First-principles data

At the r2SCAN+rVV10//rev-vdW-DF2 level, the elementary step CH3CH(CH3)OH(ad) → CH3CH(CH2)OH(ad) + H(ad) on acac-modified Ru(0001) (ligand density 2.5 nm⁻²) (1.59 nm² cell, acac: acetylacetonate) (remark: the same calculation in rev-vdW-DF2 missed its lab check on clean surfaces' barriers; the clean surface's cell may differ in width) shows a change in apparent activation energy relative to the clean surface, both measured from the gas phase of 0.46 eV.